rev-vdW-DF2//r²SCAN+rVV10 predicts that O-covered Ir(111) at a coverage of 5.2 O atoms/nm², starting from the clean surface (0.76 nm² surface cell) (remark: r2SCAN+rVV10 missed its lab check on level shifts) has a work function (WF) of 6.08 eV and a change in work function from the unmodified surface of 0.31 eV.